GGA-PBEsol gives hexagonal ordered In0.5Ga0.5N (P63mc) (at 8 gigapascals) an electron effective mass m* of 0.10 m0.
GGA-PBEsol predicts that InFe3O6 (R3) (remark: doubtful) has an electron effective mass m* of 3.78 m0.
PBE+D3(BJ) gives monoclinic BiSb3Se4Te2 (Pm) ((001)-plane biaxial strain: +1.5%) (remark: doubtful: the gap is so narrow that the bands may be inverted) an electron effective mass m* of 0.12 m0.
GGA-PBEsol gives tetragonal ordered CuAl0.5Ga0.5S2 (I-4) an electron effective mass m* of 0.18 m0.
GLLB-SC predicts that alpha-cesium tin tribromide ((110)-plane biaxial strain: -1%) (remark: doubtful: the result may have an error that comes from the set-up or the analysis) has an electron effective mass m* of 0.16 m0.
r2SCAN meta-GGA gives orthorhombic SnSi2O6 (C222) ((100)-plane biaxial strain: +1.5%) an electron effective mass m* of 0.62 m0.
GGA-PBE predicts that tetragonal Ba3Zr2S7 (I4/mmm) ((001)-plane biaxial strain: -1.6%) has an electron effective mass m* of 0.24 m0.
GGA-PBEsol predicts that monoclinic ordered Mg0.25Cd0.25Zn0.5Se (Pm) has an electron effective mass m* of 0.11 m0.